DFT results

We ran DFT-HSE06 on a defect pair of vanadium substituting for Si and a Si-on-C antisite defect in 4H-SiC (energetically preferred configuration in each charge state) (remark: not checked against measurements) and found that its change in defect formation energy at -1.5% volumetric strain under hydrostatic deformation, charge state 0 is 363 meV, its change in defect formation energy at +1.5% volumetric strain under hydrostatic deformation, charge state 0 is -355 meV, its change in defect formation energy at -2% biaxial strain in the (001) plane for charge state 0 is 1125 meV, its change in defect formation energy at +2% biaxial strain in the (001) plane for charge state 0 is -1088 meV, its formation enthalpy change of the defect in charge state 0 with uniaxial loading along [100] to -1% strain, preferred orientation is 214 meV and its formation enthalpy change of the defect in charge state 0 with uniaxial loading along [100] to +1% strain, preferred orientation is -223 meV.